Q: What does transition-state theory on r2SCAN+rVV10 (no better than guessing on published processes) give for the initial uptake of RuO4 after the inhibitor aniline (100 Pa; a full layer wherever it stays) on uncovered Ru(0001) compared with a SiOCH surrogate, methylated amorphous SiO₂ carrying 2.8 Si-bound CH₃ and 1.4 OH per nm² (precursor partial pressure 10 Pa) (remark: this method missed its lab check on sticking probabilities; first steps on ideal surfaces, not a film's selectivity; one patch of a glass that a learned potential made; the slab may have a lower form; this approach missed its lab check on selectivity; uptake on Ru(0001) may be too high; uptake on SiOCH is rough)?
A: The log10(R_Ru(0001)/R_SiOCH) for uptake at 150 °C is 13.2, the log10(R_Ru(0001)/R_SiOCH) for uptake at 250 °C is 11.5 and the log10(R_Ru(0001)/R_SiOCH) for uptake at 350 °C is 10.2.